DFT results

crystal; system; theory; remark; result
thermal atomic layer deposition of CoSi from CoCl2, followed by SiHCl3 and then H2, on the mixed Co/Si-terminated CoSi(100) surface; doses: 10 Pa for 2 s then 100 Pa for 10 s then 100 Pa for 10 s, with 5 s purges; a mean-field microkinetic model on r²SCAN+rVV10//rev-vdW-DF2 (worse than guessing on published processes); "this model missed its lab check; growth from the precursor alone may be false; some by-products' volatility is assumed; the slab's lower magnetic state isn't used; self-limited growth; the amount may depend on the film's assumed reach"; "net Co GPC at 300 °C 12 atoms/nm²; net Si GPC at 300 °C 15 atoms/nm²"
thermal CoSi2 ALD on Si-terminated CoSi2(111) with the cobalt amidinate Co(iPr-amd)2 as precursor and SiH3CH3 as the subsequent co-reactant; doses: 10 Pa for 2 s then 100 Pa for 10 s, with 5 s purges, iPr-amd: N,N'-diisopropylacetamidinate; a mean-field microkinetic model on r²SCAN+rVV10//rev-vdW-DF2 (worse than guessing on published processes); "this model missed its lab check; growth from the precursor alone may be false; the precursor already loosens a ligand as it lands; the model has no sink for the precursor's carbon, so any that stays limits growth; the precursor may be bound too weakly, as this method favours another spin; saturation is unsure, as dense layers rebuild the surface; unlimited, CVD-like growth from an endless supply of gas, with solid C favoured"; "net Co GPC at 400 °C 0.72 atoms/nm²; net Si GPC at 400 °C 1.4 atoms/nm²"
cobalt thermal ALD on the Co(0001) surface by alternating Co(CO)3(NO) and CH3OH pulses; doses: 10 Pa for 2 s then 100 Pa for 10 s, with 5 s purges; a mean-field microkinetic model on r²SCAN+rVV10//rev-vdW-DF2 (worse than guessing on published processes); "this model missed its lab check; the model has no sink for the precursor's carbon, so any that stays limits growth; unlimited, CVD-like growth from an endless supply of gas, with solid C favoured; the cycles swing, perhaps falsely, and their mean is taken"; net Co GPC at 400 °C 11000 atoms/nm²